Simulation summary

BEEF-vdW predicts that monoclinic C₂As₂F₁₂N₂Te₄ (P2₁/c, No. 14) (P = 4 GPa) has a m_e* of 1.30 m₀.
DFT-LDA predicts that trigonal HfSnO₄ (P3̄m1, No. 164) has a m_e* of 0.44 m₀.
rVV10 predicts that C4H5NO4S (P-1) (-1% biaxial strain in the (100) plane) (remark: doubtful) has a m_e* of 2.75 m₀.
GGA-PBEsol gives trigonal Cd₂Mg₂SSe₃ (P3m1, No. 156) a m_e* of 0.14 m₀.
SG4 predicts that orthorhombic MgGeS₃ (Pnma, No. 62) has a m_e* of 0.40 m₀.
HISS predicts that COSe (R3m) has a m_e* of 1.32 m₀.
GLLB-SC predicts that monoclinic MgHgS₂ (P2₁/m, No. 11) has a m_e* of 0.26 m₀.
r²SCAN predicts that rhombohedral ScSbLa₂O₆ (R3, No. 146) (remark: doubtful) has a m_e* of 4.02 m₀.
AM05 gives tetragonal CsRbBa₂P₂ (P4̄m2, No. 115) a m_e* of 0.28 m₀.
GGA-PBEsol predicts that Ba3WO6 (Fm-3m) has a m_e* of 0.63 m₀.
WC gives rhombohedral InScZnO₄ (R3m, No. 160) (ε_biax = +1% in the (0001) plane) a m_e* of 0.25 m₀.
mBEEF gives wurtzite BP (P63mc) (+6.75% shear strain between [1-100] and [11-20]) a m_e* of 0.32 m₀. In the lab, unstrained BP (zincblende, F-43m) shows an electron mass of 0.67 m_e (300 K).